First-principles data

Within PBEsol on r2SCAN+rVV10 geometries, a free-standing (-111) film of 6 cation layers cut from monoclinic (P21/c) HfO2 (bare, doped with 1 Mg for Hf and 1 O vacancy per 44 Å² cell, dopants in the second cation layer) (remark: not checked against measurements) is found to have a solution energy (taking up rock-salt MgO and giving off monoclinic HfO2) of 1.682 eV per Mg and an E_vac offset change vs. undoped film (dopant-side face − far face) of 0.16 eV.